CuAu-type InMg / PBE / bulk modulus: 39 GPa
GaEu2Ge3 (P-3m1) / r2SCAN / bulk modulus: 56 GPa
Pd3Hf (Pm-3m) / PBE / bulk modulus: 179 GPa
Sc2OS (P63/mmc) / PBE / bulk modulus: 128 GPa
CuLaGeSe4 (I-4) / r2SCAN+rVV10 / bulk modulus: 50 GPa
Al2MoTi3 (P-3m1) / PBE / bulk modulus: 138 GPa
Rh3Ce (Pm-3m) / PBE / bulk modulus: 171 GPa
U2YS2 (R-3m) / r2SCAN / bulk modulus: 131 GPa
Al2Ga2Eu (I4/mmm) / r2SCAN / bulk modulus: 66 GPa
TaCu2KSe4 (Ama2) / r2SCAN+rVV10 / bulk modulus: 27 GPa
C14 Laves phase Mg2Yb / r2SCAN / bulk modulus: 34 GPa
Cu2MgBr4 (P-42m) / r2SCAN+rVV10 / bulk modulus: 29 GPa
K2OHBr (P21/m) / r2SCAN / bulk modulus: 19 GPa
CuAlCl4 (P-42c) / r2SCAN / bulk modulus: 15 GPa
Pt17Gd2 (R-3m) / PBE / bulk modulus: 198 GPa
Be2YbEuSi2 (P-3m1) / r2SCAN / bulk modulus: 70 GPa
GaPdHf (P-62c) / r2SCAN / bulk modulus: 158 GPa
Ga2PdY (Cmcm) / r2SCAN / bulk modulus: 107 GPa
Na2GeN2 (Pbcn), no spin / r2SCAN+rVV10 / bulk modulus: 75 GPa
Mo5O14Cl2 (Pc) / r2SCAN+rVV10 / bulk modulus: 25 GPa
TcLi2F6 (P-31m) / r2SCAN / bulk modulus: 67 GPa
Sc3Hf3FeGa2 (P-62m) / PBE / bulk modulus: 88 GPa
RbScC2O6 (R-3m) / r2SCAN+rVV10 / bulk modulus: 57 GPa
In3Hg2K3O8 (P-1) / r2SCAN / bulk modulus: 60 GPa
ThBaO3 (Imma) / r2SCAN / bulk modulus: 117 GPa
GdBS3 (P-1) / r2SCAN / bulk modulus: 51 GPa
LiTiS2 (Fd-3m) / PBE / bulk modulus: 59 GPa
Zr2KAsTe2 (P63/mmc) / r2SCAN / bulk modulus: 55 GPa
Y4In2O (I4/mmm) / r2SCAN / bulk modulus: 72 GPa
BaGeB2O6 (P1) / r2SCAN / bulk modulus: 82 GPa
CsCl-type PtSc / r2SCAN / bulk modulus: 151 GPa
Os4LuLaB4 (F222) / r2SCAN / bulk modulus: 205 GPa